DFT results

compound; symmetry; theory; result
TiSc2Rb2S6; C2/m, no. 12; r2SCAN+rVV10; "average Rb Bader charge 0.82 e; average Sc Bader charge 1.87 e; average Ti Bader charge 1.93 e; average S Bader charge -1.22 e"
Mn2Rb3Cl9; C2/c, no. 15; r2SCAN+U+rVV10; "average Rb Bader charge 0.88 e; average Mn Bader charge 1.59 e; average Cl Bader charge -0.65 e"
MnLi3AsO6; C2, no. 5; r2SCAN+U; "average Li Bader charge 0.90 e; average Mn Bader charge 1.99 e; average As Bader charge 2.84 e; average O Bader charge -1.26 e"
MgBaK2Sb2; Pmc21, no. 26; r2SCAN+rVV10; "average K Bader charge 0.73 e; average Ba Bader charge 1.25 e; average Mg Bader charge 1.46 e; average Sb Bader charge -2.08 e"